gaseous RuF3, name: ruthenium trifluoride by CCSD(T)//ωB97X-D3(BJ) (remark: not checked against measurements; a ground state's spin is unsure) => AIE 10.69 eV
one rhenium atom on an unsupported 1H-TaS<sub>2</sub> monolayer with a pair of sulfur vacancies stacked directly above one another in the two faces, where it lands by rev-vdW-DF2 => Bader charge on the Re atom -0.62 e, m<sub>Hirshfeld</sub>(Re) 0.00 μ_B, total spin moment M<sub>tot</sub> 0 μ_B, shortest Re–Ta interatomic distance 2.44 angstrom
interstitial H in a stack of amorphous HfO2 and amorphous SiO2 between TiN(001) electrodes with 1.7 more O per nm², 3.2 Å inside the electrode from interface 1 (with the amorphous HfO2), 8.6×10¹³ per cm² by LAK (remark: one site in one model; not checked against measurements) => E<sub>f</sub> at the electrode's E<sub>F</sub> (H<sub>2</sub> molecule reference) 2.40 eV
WN (space group Pm-3m), H trapped at a vacancy of N, H next to 4 W by r²SCAN (remark: rough, from a coarse k-mesh) => relaxation volume 1.0 Å^3
[MoOF(OH)<sub>4</sub>]2- in aqueous media, distorted octahedral, doublet by B3LYP-D4/C-PCM with no outer waters => O-H bond distance (most positive H) 0.970 angstrom, ZPE correction 144.9 kJ mol⁻¹, number of atoms coordinated to Mo 6
Mg at the Σ3 (112)[1-10] symmetric tilt grain boundary in fcc Al, substituting for Al, 2.56 solute atoms per nm² by LAK + Landauer transport (remark: the same calculation in r2SCAN missed its lab check on pure metals' clean boundaries; the solute changed the boundary's structure; may not be converged) => ΔRA relative to the clean boundary 0.002 fΩ m², specific resistance 0.353 fΩ m², electron reflection coefficient R (mean) 32.9 %, specific Landauer conductance (per unit area) 0.9307 ×10¹⁵ S/m²
rhombohedral GaInZnO<sub>4</sub> (space group #160), F interstitial, ordered model, charge -1, no free-carrier scattering, averaged over directions by HSE06 (partly with r²SCAN force constants) + T-matrix and Boltzmann transport (remark: the same calculation in r2SCAN missed its lab check on dopants that give free carriers; the defect's scattering is probably a little low; the real, disordered material conducts heat much less well) => κ<sub>ph</sub> (T = 300 K, n<sub>def</sub> = 1 × 10¹⁷ cm⁻³) 25.4 W/(m·K), phonon thermal conductivity at 300 K and a defect density of 1 × 10¹⁸ cm⁻³ 25.3 W/(m·K), lattice thermal conductivity at 300 K for a defect concentration of 1 × 10¹⁹ cm⁻³ 24.8 W/(m·K), κ<sub>L</sub> at 300 K with 1 × 10²⁰ defects/cm³ 21.2 W/(m·K), phonon thermal conductivity at 300 K and a defect density of 1 × 10²¹ cm⁻³ 12.9 W/(m·K)
Si(111):H with one H per top Si, etch step H2O2(g) → H2O (near the surface, with no covalent bond to it) + O (on a further Si and a further H), with the surface's Si-H parted (the first reaction of H2O2 near the Si-H end group's bond of (*Si)3SiH), 1.15 nm² cell by transition-state theory on HSE06-D3(BJ)//r²SCAN+rVV10 (remark: r2SCAN+rVV10 missed its lab check on barriers; another bond may react more easily) => log10 of the rate per vacant site in s⁻¹ for barrier crossing from the gas phase, 1 Torr and 25 °C -14.8, log10 of the rate per vacant site in s⁻¹ for barrier crossing from the gas phase, 1 Torr and 250 °C -7.1, log10 of the rate per vacant site in s⁻¹ for barrier crossing from the gas phase, 1 Torr and 600 °C -2.7, log10 of the rate constant (s⁻¹) from the adsorbed state at 25 °C -7.4, log10 of the rate constant (s⁻¹) from the adsorbed state at 250 °C 1.1
amorphous Si3N4 with 4.3 NH2 and 4.3 NH per nm², Al atom (bonded to 3 C, and to N of the surface) of intact adsorbed AlMe3, coverage 0.86 per nm² by PBEsol ΔSCF on r²SCAN+rVV10 geometries (remark: its lab check passed, but had no case like this; one small patch, and a learned potential made the glass; the surface is metastable, as it has a lower form; its calibration, in a metal, may not carry over) => Al 2p3/2 XPS binding energy referred to the vacuum level of the surface before adsorption and calibrated to a single measured peak 76.20 eV
pristine Mo(110) compared to a-SiO<sub>2</sub> with a surface OH density of 4.1 per nm², initial uptake of MoOCl4 after the inhibitor butanal (100 Pa; a layer with a one-molecule gap in each cell wherever it stays), precursor at 10 Pa by transition-state theory on r²SCAN+rVV10 (no better than guessing on published processes) (remark: this method missed its lab check on sticking probabilities; first steps on ideal surfaces, not a film's selectivity; one patch of a glass that a learned potential made; the slab has a lower form; this approach missed its lab check on selectivity; uptake on Mo(110) is rough) => lg of the substrate-to-substrate uptake rate ratio, Mo(110) divided by SiO<sub>2</sub>, T = 250 °C 1.2, lg of the substrate-to-substrate uptake rate ratio, Mo(110) divided by SiO<sub>2</sub>, T = 400 °C 1.8
Ge(100)-(2×1) with OH-Ge-Ge-H dimers, all oriented the same way along the row, reaction O-H* + SiMe3(NMe2) → O-SiMe3* + HNMe2 (first ligand exchange), 1.28 nm² cell by r²SCAN+rVV10 (remark: not checked against measurements) => E<sub>ads</sub> before reaction (negative = bound) -0.84 eV, ΔE<sub>rxn</sub> from the separated reactants to the separated products -0.93 eV, E<sub>rxn</sub> with the gaseous product still adsorbed, relative to the separated reactants -1.28 eV, desorption energy of the volatile product 0.35 eV
ε-TaN(10-11) slab with a layer of F adatoms on its N-terminated surface, 1.12 nm² cell by optB88-vdW//rev-vdW-DF2 (remark: not checked against measurements; the surface itself rearranges; at best metastable in rev-vdW-DF2; lies above a mixture of thinner and denser layers in rev-vdW-DF2; may be far too high, as forms that rebuild the surface were set aside) => E<sub>form</sub> per adsorbate (mean, 18.8 nm⁻², F<sub>2</sub>(g) reference) -3.62 eV
hydroxylated α-Al<sub>2</sub>O<sub>3</sub>(0001) with 15.3 bridging OH/nm², reaction (O)2Al(OiPr)* + H2O → (O)2Al(OH)* + iPrOH (co-reactant's ligand exchange; following O-H* + AlMe2(OiPr) → O-AlMe(OiPr)* + CH4 and then O-H* + O-AlMe(OiPr)* → (O)2Al(OiPr)* + CH4; the grafted Al is bonded to one Al, two O and one OH of the surface), 1.37 nm² cell by transition-state theory on RPBE//r²SCAN+rVV10 (remark: r2SCAN+rVV10 missed its lab check on barriers; the products lie above the transition state) => log₁₀ of the rate of crossing the barrier from the gas, per free site, in s⁻¹, at p = 1 Torr and T = 100 °C -1.7, log₁₀ of the rate of crossing the barrier from the gas, per free site, in s⁻¹, at p = 1 Torr and T = 200 °C -0.9, log₁₀ of the rate of crossing the barrier from the gas, per free site, in s⁻¹, at p = 1 Torr and T = 300 °C -0.4, log₁₀ of the rate of crossing the barrier from the gas, per free site, in s⁻¹, at p = 1 Torr and T = 400 °C 0.0, log10 of the rate constant in s⁻¹ from the adsorbed state at 100 °C 7.4
reaction Al(N(CH3)2)3* → Al(N(CH3)2)2* + N(CH3)2* on Al-terminated Al3Ta(110) by harmonic transition-state theory on optB88-vdW//rev-vdW-DF2 (remark: the same calculation in rev-vdW-DF2 missed its lab check on barriers) => log10 of the forward rate constant in s⁻¹ at 200 °C 4.4, log10 of the forward rate constant in s⁻¹ at 300 °C 5.8, log10 of the forward rate constant in s⁻¹ at 400 °C 6.9, log10 of the site-normalized backward rate constant in s⁻¹ at unit coverages, 300 °C 5.2, log10 of the reaction probability per gas-surface collision at 300 °C 0.0
W (110), bare, MoCl5 adsorbed on a full inhibitor layer of 1-hexyne (bound by BuCCH → C6H9* + ½ H2; 5.4 per nm²), less one molecule per cell,, 1.48 nm² cell by optB88-vdW//r²SCAN+rVV10 (remark: not checked against measurements; the adsorbed precursor is ionized, so this holds only at about one per cell) => energy change on adsorption of the intact molecule (negative if bound) -1.31 eV
MIM structure with a monoclinic ZrO<sub>2</sub>(010) dielectric, TiN(001) electrodes and 5.5 × 10¹⁴ cm⁻² of excess O, O atom (bonded to 1 Ti at 1.98 Å and 2 Zr at 2.08 to 2.17 Å; 0.9 Å from the defect's centre; 2.0 Å into the monoclinic ZrO2(010) from the electrode's outer plane) at an O vacancy (2.0 Å into the monoclinic ZrO2(010) from the electrode's outer plane) in a stack by r²SCAN ΔSCF (remark: atoms' shifts narrowly missed their lab check; one small model of the interface; includes a wider rearrangement of the stack; atoms move off their sites; the defect has rebonded away from its first site; the shift's zero is unsure by a few tenths of an eV) => O 1s XPS chemical shift relative to the average binding energy 3–5.5 Å from the metal electrode in defect-free monoclinic ZrO<sub>2</sub>(010) -0.21 eV
gas-phase dissociative electron attachment e⁻ + Mo(NtBu)2(NH2)2 → Mo(NtBu)2(NH2)⁻ + NH2 by r²SCAN-D4//ωB97X-D3(BJ) (remark: not checked against measurements) => thermochemical threshold at 0 K 2.59 eV
the aqueous oxidation of the Si-Si bond of Si(GeH3)2(OH)-SiH3 (a cluster model of SiGe) by HO2⁻, 3 further explicit waters, etchant at 1 mol/L, multistep oxidation by PBE0-D3(BJ)/SMD//B3LYP-D4 (remark: this method missed its lab check; the change with temperature is unreliable) => log10 of the pseudo-first-order Eyring rate constant per bond in s⁻¹ at 80 °C and 1 mol/L etchant 5.8
suspended 8-cation-layer-thick TiO<sub>2</sub> membrane cut parallel to the (100) plane of anatase (I41/amd), in-plane lattice relaxed, with areas as cut, bare by r²SCAN on r²SCAN+rVV10 geometries (remark: not checked against measurements; these methods wrongly put other TiO2 phases below rutile) => excess energy over the rutile-type (P42/mnm) bulk crystal 175.5 meV per cation, energy of the bulk counterpart above bulk rutile (P42/mnm) -42.5 meV per cation
cubic AlPt (space group #198), nitrogen displaced off-center from the platinum lattice site by RPBE (remark: not checked against measurements; a host atom left its site as it relaxed) => defect formation energy relative to the lowest-energy N site at the Pt-rich limit where a native defect becomes spontaneous 0.76 eV, defect formation energy relative to the lowest-energy N site at the Al-rich limit where a native defect becomes spontaneous 0.00 eV, relative formation energy of N (most stable site = 0) at chemical potentials midway between the two limits 0.00 eV
tetragonal P42/nmc ZrO<sub>2</sub> with Y substituting 12.5% of the cation sites and charge-compensating vacancies on 3.12% of the O sites, clamped to the polar phase's (111) plane at +2% biaxial strain, in its own lowest orientation, one quasi-random Zr28Y4O62 cell by r²SCAN+rVV10 (remark: this method missed its lab check; the tetragonal cell is distorted, and is tetragonal only on average; linear only in small fields) => one third of the trace of the static dielectric tensor at fixed strain 44.0, static κ normal to the film at fixed strain, fourfold axis about 55° off the film normal 26.3, smallest principal value of ε<sub>r</sub>^S (static) 26.1, intermediate principal static dielectric constant (strain-clamped) 40.8, largest principal static ε<sub>r</sub> at constant strain 65.2
Ru(Me-amd) adsorbed on Ru(10-11), Me-amd: N,N'-dimethylacetamidinate by rev-vdW-DF2 (remark: this method missed its lab check) => formation energy referenced to solid Ru and gas-phase CH<sub>4</sub>, NH<sub>3</sub> and H<sub>2</sub> 3.16 eV
clean NiAl(110), surface Al atom (bonded to 6 Ni and 4 Al, and to S of the adsorbate; level with the adsorbate-free surface's top heavy atom; one of 2 alike) beside reacted COS (split into CO (on Ni) and S (on Al and Ni)), coverage 1.08 per nm² by r²SCAN on r²SCAN+rVV10 geometries (remark: other products may be lower) => ground-state QTAIM charge of Al 1.67 e, Bader charge on core-ionised Al, counting the hole's positive charge 0.21 e, difference between the highest and lowest initial-state Al 2p3/2 shifts of like atoms 0.07 eV
orthorhombic Pb<sub>2</sub>Y (space group #63), r2SCAN structure, axes c < a < b by LAK + Boltzmann transport with a constant mean free path (remark: the same calculation in r2SCAN missed its lab check) => Hall carrier density at 295 K from the absolute value of the average Hall coefficient 20.9 ×10²² cm⁻³, Hall mobility at 295 K normalized to a 1 nm mean free path 0.193 cm²/(V s)